First-principles data

* In2GaAs2Sb (P3m1): PBE near-Fermi-level density of states (DOS, window half-width ≈ 0.4 eV) 0.075 states/eV per atom
* InGaSbBi (R3m), 4 + 4 superlattice: PBEsol (remark: doubtful) E_form 0.0 eV/atom
* InGaS2, sheet: PBE+D3(BJ) E_form -0.6 eV/atom
* HfTiSiGe (Pm): PET-OMAD-S (machine-learned potential) E_form -0.8 eV/atom